Simulation summary

According to r²SCAN+U, monoclinic ferric arsenate (#14) (calculated at 600 K) has a phonon frequency below which 50% of the heat is carried of 58 cm^-1 and a phonon frequency below which 90% of the heat is carried of 203 cm^-1. At the DFT (r2SCAN) level, Ca2LaNbO6 (Pc) shows a square root of the a-axis mean-square displacement of Nb at 298 K of 0.064 Å, an rms displacement of Nb along the b axis at 298 K of 0.063 Å, a u_rms of Nb along c at 298 K of 0.065 Å, a square root of the a-axis mean-square displacement of O at 298 K of 0.093 Å, an rms displacement of O along the b axis at 298 K of 0.092 Å and a u_rms of O along c at 298 K of 0.101 Å. According to DFT (r2SCAN), dihafnium sulfide (#164) has a highest phonon energy ħω_max of 43 meV. At the r²SCAN+U level, Mg2CoF6 (#146) shows an average on-site IFC (Mg) of 198 N/m, an average on-site IFC (Co) of 214 N/m and an average on-site IFC (F) of 122 N/m. At the r²SCAN+SOC level, tin selenohypodiphosphate (#14) (remark: The undoped crystal's own electrons and holes change the coefficient by 10 μV/K or more up to 10¹⁸ per cm³ at 900 K, and the second set's often at heavier doping and lower temperature too. Those values hang on the gap, and on giving electrons and holes the same relaxation time. r2SCAN usually makes a gap too narrow. HSE06 gives these bands a gap of 1.67 eV) shows an intrinsic electrical conductivity in the most conductive direction divided by the relaxation time at 900 K of 0.0062 ×10¹⁸ per Ω m s, a relaxation-time-normalized conductivity at 900 K (undoped, second-highest principal value) of 0.0017 ×10¹⁸ per Ω m s and an undoped σ/τ along the least conducting axis at 900 K of 0.0017 ×10¹⁸ per Ω m s. At the r²SCAN+SOC level, holes in rock-salt CaO (Fm-3m) shows a Seebeck coefficient (1e+18 cm⁻³ doping, 900 K) of 823 μV/K, a Seebeck coefficient (1e+19 cm⁻³ doping, 900 K) of 625 μV/K, a Seebeck coefficient (1e+20 cm⁻³ doping, 900 K) of 428 μV/K and a Seebeck coefficient (1e+21 cm⁻³ doping, 900 K) of 241 μV/K. At the r²SCAN and r²SCAN+rVV10 level, defect chalcopyrite mercury indium selenide (remark: signs depend on the cell's orientation) shows a r41^el of -4.31 pm/V, a r63^el of -4.20 pm/V, a r51^el of 0.59 pm/V and a r13^el of 0.58 pm/V. According to r²SCAN+SOC, p-type conduction in MgBe2As2 (#164) (remark: The undoped crystal's own electrons and holes change the coefficient by 10 μV/K or more up to 10¹⁸ per cm³ at 900 K, and the second set's often at heavier doping and lower temperature too. Those values hang on the gap, and on giving electrons and holes the same relaxation time. r2SCAN usually makes a gap too narrow. HSE06 gives these bands a gap of 0.84 eV) has a Seebeck coefficient (1e+18 cm⁻³ doping, 300 K) of 388 μV/K, a Seebeck coefficient (1e+19 cm⁻³ doping, 300 K) of 204 μV/K, a Seebeck coefficient (1e+20 cm⁻³ doping, 300 K) of 88 μV/K and a Seebeck coefficient (1e+21 cm⁻³ doping, 300 K) of 32 μV/K.